First-principles data

According to LAK, In4PAs2Sb (P3m1) has a theoretical ε(lowest unoccupied) − ε(highest occupied) of 0.000 eV. According to PBEsol, a neutral missing gallium atom (site 3 of 4) in InGa4P5 (Cm) (30-atom simulation cell) has a theoretical ε(lowest unoccupied) − ε(highest occupied) of 0.000 eV. At the PBE0 level, a neutral Cu interstitial in Ba3BAsO3 (P63/mmc) (32-atom cell) shows a theoretical ε(lowest unoccupied) − ε(highest occupied) of 0.000 eV. At the PBEsol level, Ru substituting for Rh in MgRh2O4 (I41/amd) (1 in 8) shows a theoretical ε(lowest unoccupied) − ε(highest occupied) of 0.000 eV. At the PBEsol level, a neutral missing phosphorus atom (site 2 of 2) in In3Al3P2Sb4 (P3m1) (36-atom simulation cell) shows a theoretical ε(lowest unoccupied) − ε(highest occupied) of 0.000 eV. According to PBE+D3, oxygen replacing nitrogen in Al2NP (P3m1) (substituted fraction x = 1/9) has a theoretical ε(lowest unoccupied) − ε(highest occupied) of 0.000 eV. At the LDA level, lead replacing gallium (site 3 of 4) in Ga4SbAs3 (P3m1) (substituted fraction x = 1/16) shows a theoretical ε(lowest unoccupied) − ε(highest occupied) of 0.000 eV. At the LDA level, a neutral missing tellurium atom in hexagonal MoTe2 (24-atom simulation cell) shows a theoretical ε(lowest unoccupied) − ε(highest occupied) of 0.153 eV. At the PBEsol level, tungsten replacing molybdenum in KMo3Te3 (P63/m) (16.7% W substitution) shows a theoretical ε(lowest unoccupied) − ε(highest occupied) of 0.000 eV. At the PBEsol level, a neutral missing germanium atom (site 2 of 3) in Ge3Si5 (P3m1) (32-atom simulation cell) shows a theoretical ε(lowest unoccupied) − ε(highest occupied) of 0.000 eV. At the PBE level, zinc replacing copper in roquesite (CuInS2) (substituted fraction x = 1/8) shows a theoretical ε(lowest unoccupied) − ε(highest occupied) of 0.000 eV. According to HSE06, Ni substituting for Cd (site 2 of 3) in Mg2ZnCd3O6 (Cm) (1 in 6) has a theoretical ε(lowest unoccupied) − ε(highest occupied) of 1.652 eV, a M_tot per cell of 2 μB and a largest single-site spin moment (m_max) of 1.636 μB. According to PBEsol, a 2D sheet of AgBiPCl (at an in-plane biaxial strain of +1%) has a theoretical ε(lowest unoccupied) − ε(highest occupied) of 0.056 eV. According to HSE03, a neutral missing lithium atom (6-fold site) in Li4NI (R-3m) (24-atom simulation cell) has a theoretical ε(lowest unoccupied) − ε(highest occupied) of 0.000 eV and a largest single-site spin moment (m_max) of 0.397 μB. According to HSE03, a neutral Li vacancy (site 2 of 2) in Li2CuMoWO8 (P1) (26-atom cell) has a theoretical ε(lowest unoccupied) − ε(highest occupied) of 1.007 eV, a M_tot per cell of 3 μB and a largest single-site spin moment (m_max) of 1.003 μB. According to HSEsol, Bi substituting for Ca in SrCaTi2O6 (I-42m) (1 in 4) has a theoretical ε(lowest unoccupied) − ε(highest occupied) of 0.000 eV and a largest single-site spin moment (m_max) of 0.139 μB. At the PBEsol level, selenium replacing sulfur in Co3Sn2S2 (R-3m) (substituted fraction x = 1/8) shows a theoretical ε(lowest unoccupied) − ε(highest occupied) of 0.000 eV. At the PBE level, C substituting for N (next to 2 Al and 4 Sc) in YSc2AlN4 (Pmmm) (1 in 16) shows a theoretical ε(lowest unoccupied) − ε(highest occupied) of 0.000 eV. At the PW91 level, rutile SnO2 shows a theoretical ε(lowest unoccupied) − ε(highest occupied) of 0.080 eV. At the PBEsol level, a neutral missing tin atom (site 2 of 6) in Sn3Ge2 (Cm) (30-atom simulation cell) shows a theoretical ε(lowest unoccupied) − ε(highest occupied) of 0.000 eV. According to PBEsol, bismuth replacing silicon in Cd2GeSiO6 (R3) (substituted fraction x = 1/4) has a theoretical ε(lowest unoccupied) − ε(highest occupied) of 0.000 eV. According to r2SCAN, neutral antisite phosphorus on the gallium sublattice (next to 4 As) in In3Ga2P2As3 (R3m) (30-atom simulation cell) has a theoretical ε(lowest unoccupied) − ε(highest occupied) of 0.000 eV. According to PBEsol, B substituting for Si (site 6 of 9) in GeSi9 (Cm) (3.7% B) has a theoretical ε(lowest unoccupied) − ε(highest occupied) of 0.000 eV. According to PBE, selenium replacing chlorine in a sheet of CrOCl (25% Se substitution) has a theoretical ε(lowest unoccupied) − ε(highest occupied) of 0.000 eV. At the PBEsol level, a neutral missing arsenic atom (site 4 of 5) in In4GaAs5 (Cm) (30-atom simulation cell) shows a theoretical ε(lowest unoccupied) − ε(highest occupied) of 0.000 eV. According to PW91, a neutral As vacancy (site 3 of 5) in In4Ga4As7Sb (Amm2) (32-atom cell) has a theoretical ε(lowest unoccupied) − ε(highest occupied) of 0.000 eV. According to PBE+D3, Si substituting for Ga (site 1 of 5) in Ga5N2PAs2 (Cm) (10% Si) has a theoretical ε(lowest unoccupied) − ε(highest occupied) of 0.000 eV. At the r2SCAN level, a neutral missing lead atom in SnPb2Si3Ge6 (P31m) (36-atom simulation cell) shows a theoretical ε(lowest unoccupied) − ε(highest occupied) of 0.000 eV. Experiment gives Cu3N (Pm-3m) an optical gap of 1.92 eV (anti-ReO3, UV-vis absorption). According to PBEsol, Cu3N (Pm-3m) has a theoretical ε(lowest unoccupied) − ε(highest occupied) of 0.068 eV and a theoretical widest band gap in the vicinity of the Fermi level of 0.234 eV. At the HSE06@PBE level, phosphorus replacing oxygen (site 3 of 8) in Y2TaNbO8 (P1) (substituted fraction x = 1/16) shows a theoretical ε(lowest unoccupied) − ε(highest occupied) of 1.373 eV, a M_tot per cell of 1 μB and a largest single-site spin moment (m_max) of 0.194 μB. According to PBEsol, cobalt replacing silicon (site 6 of 8) in SnSi2 (P3m1) (substituted fraction x = 1/32) has a theoretical ε(lowest unoccupied) − ε(highest occupied) of 0.000 eV. At the HSE06 level, niobium replacing tin (next to 6 Se) in Sn2SSe3 (P3m1) (substituted fraction x = 1/8) (remark: doubtful: the step to a band edge, which was taken from another method's bands, may not hold here) shows a theoretical ε(lowest unoccupied) − ε(highest occupied) of 0.000 eV.